r2SCAN+SOC gives In₄Sb₃As [I-42m, tetragonal] an average DOS within approximately ±0.4 eV of the Fermi level of 0.418 states/eV per atom.

PW91 gives Sc₄Al₃Cu [Im-3m, cubic] an average DOS within approximately ±0.4 eV of the Fermi level of 0.685 states/eV per atom.

PBE gives PtPdSi₂ [Pmc2₁, orthorhombic] (with +2.4% equibiaxial strain parallel to (010) in the ordered crystal's frame) an average DOS within approximately ±0.4 eV of the Fermi level of 0.254 states/eV per atom.

r²SCAN predicts that rhodium-site iron (12-fold site) in Rh₃Si₂ [P-3m1, trigonal] (1 of 18 replaced) has an average DOS within approximately ±0.4 eV of the Fermi level of 0.238 states/eV per atom, a spin polarization P close to the Fermi level of -6.85 %, a total spin magnetic moment of the cell of 1.791 μ_B and a maximum atom-resolved spin moment of 1.969 μ_B.

PBE predicts that a neutral Nb vacancy in TaNbCo6 [P4/mmm] (32-atom cell) has an average DOS within approximately ±0.4 eV of the Fermi level of 1.053 states/eV per atom, a spin polarization P close to the Fermi level of -58.15 %, a total spin magnetic moment of the cell of 18.5 μ_B and a maximum atom-resolved spin moment of 1.125 μ_B.

PBEsol predicts that a neutral vacancy on the calcium sublattice in CaZrPt₆B [P4mm, tetragonal] (36-atom supercell) has an average DOS within approximately ±0.4 eV of the Fermi level of 0.322 states/eV per atom.

PBEsol gives a neutral vacancy on the yttrium sublattice in cubic Laves phase YIr₂ (24-atom supercell) an average DOS within approximately ±0.4 eV of the Fermi level of 0.786 states/eV per atom.

LDA gives MoSi2-type Hf₂Cu (at a (001) biaxial strain of -0.8%) an average DOS within approximately ±0.4 eV of the Fermi level of 0.596 states/eV per atom.

r²SCAN gives a neutral vacancy on the tungsten sublattice in Ti₃W₃Sb₂ [R32, rhombohedral] (32-atom supercell) an average DOS within approximately ±0.4 eV of the Fermi level of 0.610 states/eV per atom.

PBEsol predicts that selenium-site bismuth (next to 2 Ta and 1 Zr) in a sheet of HfZrTaSe₆ (1 of 18 replaced) has an average DOS within approximately ±0.4 eV of the Fermi level of 0.336 states/eV per atom.

PBE gives aluminum-site gallium in TiTaAlC [P-3m1, trigonal] (1 of 8 replaced) an average DOS within approximately ±0.4 eV of the Fermi level of 0.327 states/eV per atom.

PBEsol predicts that a neutral Ge interstitial in SnGe6Si [P3m1] (32-atom cell) has an average DOS within approximately ±0.4 eV of the Fermi level of 0.179 states/eV per atom.